Calculations on P-for-Al substitution at the Σ5 (310)[001] symmetric tilt grain boundary in RuAl of CsCl type (substituting on the most open Al site, one solute atom per 0.84 nm²) with r2SCAN meta-GGA (remark: not checked against measurements) yield a segregation energy from a substitutional site in bulk RuAl (negative if bound) of 0.29 eV.